DFT results

rVV10 predicts that C7H5Br2NO2 (P-1) (at 3 GPa) has a calculated band gap of 2.42 eV.
HSE06+D3 predicts that C₄Cl₆Ge₂O₄Ru (P2₁/c) (pressurized to 2 GPa) has a calculated band gap of 4.35 eV.
HSE predicts that RbAu₂PSe₄ (I222) (+2.25% equibiaxial strain in (001)) has a calculated band gap of 2.19 eV.
optB88-vdW predicts that Sr₂OsRhO₆ (R-3) has a calculated band gap of 0.00 eV.